First-principles data

Formula	Case	Method	Remark	Result
Ir(111) with adsorbed CHCH(O)CHC	-	optB88-vdW//rev-vdW-DF2	the same calculation in rev-vdW-DF2 missed its lab check	formation energy relative to CH₄(g), H₂O(g) and H₂(g) 4.87 eV
RuOCp adsorbed on Ru(0001)	-	r²SCAN+rVV10//rev-vdW-DF2	the same calculation in rev-vdW-DF2 missed its lab check	energy of formation from Ru(s), CH₄(g), H₂O(g) and H₂(g) 5.44 eV
Rh(CH3C(O)CHC(CH2)O) adsorbed on Si-terminated MnP-type RhSi(011) (axes b < a < c)	-	RPBE//rev-vdW-DF2	the same calculation in rev-vdW-DF2 missed its lab check	energy of formation from Rh(s), CH₄(g), H₂O(g) and H₂(g) 6.24 eV
a-InGaZnO (In:Ga:Zn = 1:3:6) with one O atom replaced by Cl	averaged over sites, Fermi level at E_C, chemical potentials from ½Cl₂ and ½O₂	DD-PBE0	a learned potential made the glass; not checked against measurements	charged-state formation energy (q = +1) 2.27 eV
Rh(111) with adsorbed RhH(PF₃)₂	-	rev-vdW-DF2	this method missed its lab check; a bond is so stretched that an adsorbate may be little more than its pieces; a ligand is bound by another atom than usual	energy of formation from Rh(s), HF(g), PH₃(g) and H₂(g) -5.32 eV
an O vacancy in amorphous InGaZnO4 of low density (4.75 g/cm³)	mean over 3 sites with 1 In + 2 Ga around the O site, Fermi level at the conduction band minimum, against ½O2	HSE06	a learned potential made the glass; not checked against measurements	charged-state formation energy (q = +2) 4.26 eV
adsorbed BI₂ on Mo(110) with preadsorbed B at 23.2 atoms/nm²	slab area 1.12 × 10⁻¹⁴ cm² per cell	optB88-vdW//rev-vdW-DF2	the same calculation in rev-vdW-DF2 missed its lab check on clean surfaces	formation energy relative to HI(g), BH₃(g) and H₂(g) -2.78 eV
Al(dmap) adsorbed on Cu(111)	dmap: 1-dimethylamino-2-propoxide	optB88-vdW//rev-vdW-DF2	the same calculation in rev-vdW-DF2 missed its lab check	ΔE_f (vs. Al(s), CH₄(g), H₂O(g), NH₃(g), H₂(g)) 1.83 eV
MoNI* on the Mo/N-terminated β-Mo₂N(001) surface	-	RPBE//rev-vdW-DF2	the same calculation in rev-vdW-DF2 missed its lab check	energy of formation from Mo(s), HI(g), NH₃(g) and H₂(g) -0.68 eV
SiCl3 adsorbed on Si-terminated tetragonal MoSi2(112) precovered with 7.3 N per nm²	1.24 nm² cell	optB88-vdW//rev-vdW-DF2	the same calculation in rev-vdW-DF2 missed its lab check on clean surfaces; the surface itself rearranges; the layer rearranges into a lower form than its reference; may include a further rebuilding of the surface	formation energy relative to HCl(g), SiH₄(g) and H₂(g) -3.29 eV
RuH₂ on the Ru/Si-terminated CsCl-type RuSi(110) surface	-	r²SCAN+rVV10//rev-vdW-DF2	the same calculation in rev-vdW-DF2 missed its lab check	formation energy relative to Ru(s) and H₂(g) 0.59 eV